crystal	symmetry	functional	Cl K-edge XLD [Mb]	BSE core-exciton binding energy of the first Cl K-edge peak [eV]
triclinic ZnInCl3	P1, #1	BSE on r²SCAN	0.23	0.7
TeI3Cl	Pmn21	BSE on r²SCAN	0.71	0.7
orthorhombic TlHClF	Ima2, #46	BSE on r²SCAN	0.10	-0.3